Calculations on rutile-type cobalt dioxide with r2SCAN meta-GGA yield an elongation of the Wulff polyhedron of 1.3, a flatness of the Wulff construction of 1, an area fraction of the dominant facet family in the Wulff shape of 52 %, a mean specific surface energy of the Wulff polyhedron of 1.434 J m⁻², a formation energy ΔEf for a 5 nm crystallite of -1.015 eV per atom and a sphericity Ψ of the equilibrium particle shape of 0.90.

With r²SCAN+rVV10, we obtain for ordered Ge0.25Si0.75Te (space group Pm-3m, #221) an elongation of the Wulff polyhedron of 1, a flatness of the Wulff construction of 1, a mean specific surface energy of the Wulff polyhedron of 0.376 J m⁻², a formation energy ΔEf for a 5 nm crystallite of 0.264 eV per atom and a sphericity Ψ of the equilibrium particle shape of 0.95.

With r2SCAN meta-GGA, we obtain for SnGeO4 (space group Cmmm) an elongation of the Wulff polyhedron of 1.17, a flatness of the Wulff construction of 1.03, an area fraction of the dominant facet family in the Wulff shape of 19 %, a mean specific surface energy of the Wulff polyhedron of 1.416 J m⁻², a formation energy ΔEf for a 5 nm crystallite of -1.675 eV per atom and a sphericity Ψ of the equilibrium particle shape of 0.96.

Calculations on Sc3IrO7 (space group C2221) with r2SCAN meta-GGA yield an elongation of the Wulff polyhedron of 1.12, a flatness of the Wulff construction of 1.11, an area fraction of the dominant facet family in the Wulff shape of 55 %, a mean specific surface energy of the Wulff polyhedron of 1.085 J m⁻², a formation energy ΔEf for a 5 nm crystallite of -2.721 eV per atom and a sphericity Ψ of the equilibrium particle shape of 0.86.

With r2SCAN meta-GGA, we obtain for ScPt12B6 (space group Cmc21, #36) an elongation of the Wulff polyhedron of 1.06, a flatness of the Wulff construction of 1.002, an area fraction of the dominant facet family in the Wulff shape of 21 %, a mean specific surface energy of the Wulff polyhedron of 1.48 J m⁻², a formation energy ΔEf for a 5 nm crystallite of -0.212 eV per atom and a sphericity Ψ of the equilibrium particle shape of 0.96.

Calculations on Zr6ON2 (space group Pnnm, #58) with r²SCAN+rVV10 yield an elongation of the Wulff polyhedron of 1.11, a flatness of the Wulff construction of 1.03, an area fraction of the dominant facet family in the Wulff shape of 23 %, a mean specific surface energy of the Wulff polyhedron of 2.16 J m⁻², a formation energy ΔEf for a 5 nm crystallite of -1.327 eV per atom and a sphericity Ψ of the equilibrium particle shape of 0.96.

Calculations on Ca3V4O13 (space group C2/c, #15) with r2SCAN meta-GGA yield an elongation of the Wulff polyhedron of 1.28, a flatness of the Wulff construction of 1.17, an area fraction of the dominant facet family in the Wulff shape of 64 %, a mean specific surface energy of the Wulff polyhedron of 0.40 J m⁻² and a formation energy ΔEf for a 5 nm crystallite of -2.841 eV per atom.

With r2SCAN meta-GGA, we obtain for trirutile Cr2WO6 an elongation of the Wulff polyhedron of 1.27, a flatness of the Wulff construction of 1, a mean specific surface energy of the Wulff polyhedron of 1.46 J m⁻², a formation energy ΔEf for a 5 nm crystallite of -2.273 eV per atom, a sphericity Ψ of the equilibrium particle shape of 0.92 and a contribution of {001} to the surface area of the equilibrium crystal shape (ECS) of 12 %.